Simulation summary

| Compound | Case | Theory | Remark | Initial-state S 2p binding-energy shift caused by the defect (one atom 4.3 Å from the defect's centre, the lower in value of 2 sorts there) [eV] | Initial-state S 2p binding-energy shift caused by the defect (one atom 4.3 Å from the defect's centre, the higher in value of 2 sorts there) [eV] | Initial-state S 2p binding-energy shift caused by the defect (one atom 4.4 Å from the defect's centre) [eV] | Initial-state O 1s binding-energy shift caused by the defect (one atom 4.7 Å from the defect's centre) [eV] | Initial-state Si 2p binding-energy shift caused by the defect (one atom 4.9 Å from the defect's centre) [eV] | Initial-state Mo 3d binding-energy shift caused by the defect (one atom 5.0 Å from the defect's centre) [eV] |
|---|---|---|---|---|---|---|---|---|---|
| amorphous SiO2/monolayer MoS2 stack | S vacancy with added 2 F (charge 0; 0.8 Å into the monolayer MoS2 from the interface; nearest its centre are F at 1.6 Å, S at 2.2 Å and S at 2.3 Å) in a stack | PBEsol on HSE06+D3(BJ) geometries | atoms' shifts narrowly missed their lab check; one small model of the interface | 0.02 | 0.14 | 0.13 | -0.28 | -1.15 | 0.10 |